First-principles data

With r2SCAN ΔSCF on r2SCAN+rVV10 geometries, we obtain for a Mo atom (in ClMoO2; bonded to 2 O and Cl, and to N of the surface) of the adsorbed product of the step N-H* + MoO2Cl2 → N-MoO2Cl* + HCl on NH/TiN(111) (1 ML, bulk-continuation N sites) (at a coverage of 1.08/nm²) (remark: not checked against measurements; an idealized termination; the product may have lower forms; less sure for a transition metal in a compound) a core-level Mo 3d5/2 binding-energy shift (relative to Mo bonded to 2 O and 2 Cl in gaseous MoO2Cl2, after adding the adsorbate-free surface's work function) of -6.64 eV, an initial-state part of the Mo 3d5/2 shift (relative to Mo bonded to 2 O and 2 Cl in gaseous MoO2Cl2, after adding the adsorbate-free surface's work function) of -2.98 eV and a final-state (screening) part of the Mo 3d5/2 shift (relative to Mo bonded to 2 O and 2 Cl in gaseous MoO2Cl2, after adding the adsorbate-free surface's work function) of -3.66 eV.
With r2SCAN+rVV10, we obtain for a C atom (bonded to 3 H and Pt; one of 2 alike) of gaseous (1,5-cyclooctadiene)dimethylplatinum (PtMe2(cod)) (isolated molecular species) a bond length C-H of 1.09 Å and a bond length C-Pt of 2.06 Å.
Calculations on a substitutional Li impurity at the Zn site in ZnGaInO<sub>4</sub> [No. 10] (Ga and Zn ordered in rows, charge 0, spin 1/2, about C1 symmetry, nucleus: Zn with 4 O at 1.97 to 2.03 Å, 2.03 Å from the atom with the most spin) with HSE06 hybrid DFT yield a quadrupole coupling eQVzz/h of ⁶⁷Zn of 13.4 MHz, a field-gradient asymmetry η of 0.41, a net spin on the atom (in its Voronoi cell) of -0.001 electrons, a net s spin on the atom (in its PAW sphere) of -0.004 electrons, a net p spin on the atom (in its PAW sphere) of -0.005 electrons and a net d spin on the atom (in its PAW sphere) of 0.007 electrons.
With ωB97M-V/SMD//B3LYP-D4 with no outer waters, we obtain for [AlCl(OH)(H2O)4]⁺ in aqueous solution (singlet with an octahedral ligand arrangement) a HOMO energy of -10.292 eV, a LUMO energy (may be a diffuse state) of 0.356 eV, a continuum solvation energy of -379.0 kJ/mol and a dipole moment (about the center of mass) of 10.55 D.
Calculations on InNi<sub>2</sub>Y<sub>2</sub> [No. 65] (r2SCAN-relaxed structure, c < a < b) with r2SCAN meta-GGA yield a ballistic conductance per area (across the (111) plane) of 0.624 ×10¹⁵ S/m².
With r2SCAN meta-GGA, we obtain for polar orthorhombic ZrO<sub>2</sub> (No. 29) with Y on 6.25% of cation sites, filling adjacent cation planes perpendicular to the b axis one after another, and compensating vacancies on 1.56% of O sites (stress-free Zr<sub>30</sub>Y<sub>2</sub>O<sub>63</sub> supercell, uniform ferroelectric switching through the tetragonal phase) a spontaneous polarization (half the charge switched along c) of 46.1 μC/cm².
Calculations on the gas-phase dissociation PCl2(NCO)⁻ → PCl(NCO)⁻ + Cl with ωB97M-V//ωB97X-D3(BJ) (remark: not checked against measurements) yield a dissociation energy at 0 K of 3.04 eV.
Calculations on the reaction C2H6* → 2 CH3* on Mo(111) with harmonic transition-state theory on RPBE//rev-vdW-DF2 (remark: the reactant is unbound in this method, so this means little) yield a log10 of the forward rate constant in s⁻¹ (200 °C) of -7.7, a log10 of the forward rate constant in s⁻¹ (300 °C) of -4.2 and a log10 of the forward rate constant in s⁻¹ (400 °C) of -1.6.
Calculations on the asymmetric 61.9° grain boundary (1 -5 5)/(-7 -1 1) (Σ17) in bcc W with PBEsol + Landauer transport (remark: the same calculation in r2SCAN missed its lab check; a lower structure may exist) yield a specific resistance of 1.46 fΩ m², a mean electron reflection probability (incident from the (1 -5 5) grain) of 55.9 %, a mean electron reflection probability (incident from the (-7 -1 1) grain) of 58.7 % and a Landauer conductance per area of 0.3937 ×10¹⁵ S/m².
Calculations on a Zn atom (bonded to 5 O; to 4 O without the defect; 3.97 Å from the defect) at an O vacancy holding two H (charge +2; as one H on metal and a hydroxyl; the missing O was bonded to 3 In and 1 Ga; nearest metals Ga at 1.7 Å, In at 2.3 Å, In at 2.6 Å, In at 2.9 Å and In at 3.3 Å) in amorphous In-Ga-Zn-O (In:Ga:Zn = 3:1:1) with LAK on r2SCAN geometries (remark: such values missed their lab check; a learned potential made the glass) yield a quadrupole coupling C_Q of ⁶⁷Zn of -11.8 MHz.
Calculations on gaseous Hf(NMe2)3(OH)⁺ (doublet, cation of: tris(dimethylamido)(hydroxo)hafnium) with ωB97X-D3(BJ) yield a highest Hirshfeld spin population on one dimethylamido ligand of 0.91 and a Hirshfeld spin population on the hydroxo ligand of 0.00.
With GGA-PBEsol, we obtain for Zr on Ru's site at the prismatic ⟨a⟩ edge dislocation in Ru [P63/mmc] (Burgers vector 1/3⟨11-20⟩, line along [0001], glide plane (1-100), one defect per 8.5 Å of line) (remark: the same calculation in r2SCAN missed its lab check in other metals) a binding energy to the dislocation (positive if they attract) of 2.40 eV.
Calculations on a substitutional W impurity at the Ge site in zinc-blende Ge<sub>0.5</sub>Si<sub>0.5</sub> (1×10²⁰ neutral defects per cm³, each with 2 unpaired electrons, host modeled as ordered) with PBEsol (partly with r2SCAN force constants) + T-matrix and Boltzmann transport (remark: the same calculation in r2SCAN missed its lab check; leaves out scattering by the defect's spin or reorientation; from a small supercell, whose images affect the defect strongly; the real, disordered material conducts heat much less well) yield a mean phonon-defect scattering rate from the force-constant change alone (0.5 THz) of 0.035 ns⁻¹, a mean phonon-defect scattering rate from the force-constant change alone (1 THz) of 0.61 ns⁻¹, a mean phonon-defect scattering rate from the force-constant change alone (1.5 THz) of 3.9 ns⁻¹, a mean phonon-defect scattering rate from the force-constant change alone (2 THz) of 35 ns⁻¹, a mean phonon-defect scattering rate from the force-constant change alone (3 THz) of 76 ns⁻¹ and a mean phonon-defect scattering rate from the force-constant change alone (4 THz) of 57 ns⁻¹.
With r2SCAN with HSE06 band edges, we obtain for a substitutional Si impurity at the O site in t-HfO<sub>2</sub> (atoms exchanged with reservoirs of the pure elements) (remark: an unsure finite-size correction; not checked against measurements) a formation energy with Fermi level in mid gap of 2.25 eV and a most stable charge with Fermi level in mid gap of 6 e.
With PBEsol on HSE06 geometries, we obtain for a substitutional Mg impurity at the Si site in 4H-SiC (4H polytype, charge 0, spin 1, on the quasi-cubic site of Si, about Cs symmetry, nucleus: Si with 4 C at 1.85 to 1.90 Å, 3.76 Å from the atom with the most spin, mean of 2 alike) a net spin on the atom (in its Voronoi cell) of 0.011 electrons.
With r2SCAN+rVV10//rev-vdW-DF2, we obtain for the reaction NiCp(NO)* + H* → Ni(NO)* + CpH* on Ni/Si-terminated NiSi(111) (remark: the same calculation in rev-vdW-DF2 missed its lab check; the path may rise further; a lower path, on which other bonds change too, may exist; only an estimate, as no saddle converged; further bonds break past the saddle) an activation barrier from the separately adsorbed reactants of 2.02 eV.
Calculations on O at the coincidence-site interface formed by Ru(0001) and 3C-SiC(111) with Si termination (Γ = 1/0.76 atoms/nm², 4:3 interface supercell, twisted by 30°, SiC lattice strained 1.4% and 1.4%) with RPBE (remark: the same calculation in r2SCAN missed its lab check; an idealized interface, with no sites tried inside the SiC; includes a transfer of charge that parted faces wouldn't have) yield a Rice-Wang change in the work of separation per solute atom (negative if embrittling) (solute on the SiC fracture surface) of -2.45 eV.
With HSE06 on r2SCAN+rVV10 geometries, we obtain for planar-constrained hexagonal h-GaN with 16.7% of the cations replaced by Sc (wz (0001) in-plane lattice, ε<sub>∥</sub> = +1%, 1 SQS, Ga<sub>40</sub>Sc<sub>8</sub>N<sub>48</sub>) (remark: not checked against measurements) an energy relative to the wurtzite film of 402.9 meV per formula unit.
With transition-state theory on r2SCAN+rVV10, we obtain for the reaction Br* + H* → HBr(g) (recombinative desorption) at the two atoms of one dimer (Ge-Br and Ge-H) on 2×1-reconstructed Ge(001), otherwise H-terminated (surface cell area 2.56 nm²) (remark: this method missed its lab check on barriers; the products lie above the transition state; the saddle may be that of another motion) a log10 of the rate constant of crossing the barrier in s⁻¹ (300 °C) of -3.1, a log10 of the rate constant of crossing the barrier in s⁻¹ (400 °C) of -0.4 and a log10 of the rate constant of crossing the barrier in s⁻¹ (500 °C) of 1.5.
Calculations on the reaction O-H* + HfCl4 → O-HfCl3* + HCl at a full inhibitor layer of butylphosphonic acid (bound by BuPO3H2 + OH* → PC4H10O3* + H2O; 5.6 per nm²), less one molecule per cell, on Cu<sub>2</sub>O(100) surface bearing 5.6 bridging OH groups per nm², representing the native oxide of copper (cell footprint 1.43 nm², gas pressure set to 10 Pa) with transition-state theory on optB88-vdW//r2SCAN+rVV10 (remark: not checked against measurements; from a constrained structure, not a true saddle; the reference layer relaxed to a lower form; the true top may be higher; with estimated vibrations) yield a log10 of the net rate per site in s⁻¹, ignoring competing reactions (150 °C) of -11.1, a log10 of the net rate per site in s⁻¹, ignoring competing reactions (250 °C) of -9.0 and a log10 of the net rate per site in s⁻¹, ignoring competing reactions (350 °C) of -7.5.
Calculations on gaseous InBr3(NHMe2) (name: tribromo(dimethylamine)indium) with ωB97X-D3(BJ) yield a In-Br distance (center to ligand) of 2.456 Å, a In-N distance of 2.256 Å, a Br-In-Br angle of 117 degrees, a smallest Br-In-N angle of 99 degrees and a largest Br-In-N angle of 100 degrees.
With r2SCAN+rVV10, we obtain for the etch step *Zn + *OH + HF(g) → *Zn-F + H2O(g) (HF turning OH into H2O; once the site has reacted with 1 HF) on bare wz-ZnO(10-10) slab (1.34 nm² supercell) a change in the cell's outward dipole (after the step, with any gaseous product gone, from the surface before the step) of 0.00 e Å.
With HSE06 hybrid DFT, we obtain for a N antisite on the Al site in wurtzite AlN (charge -3, spin 1/2, about C1 symmetry, nucleus: Al with 4 N at 1.79 to 1.89 Å, 1.79 Å from the atom with the most spin) (remark: the isotropic part lacks core polarization) an isotropic ²⁷Al hyperfine coupling a of 51.2 MHz and an axial ²⁷Al hyperfine coupling b (A∥ = a + 2b) of 7.14 MHz.
Calculations on the reaction Hf(NMe2)4 → Hf(NMe2)3* + NMe2* (dissociative adsorption) on pristine GaN(10-10) surface (surface cell area 0.99 nm²) with r2SCAN+rVV10 (remark: not checked against measurements; other bonds change too) yield a reaction energy (from the separated reactants to the product) of -4.34 eV.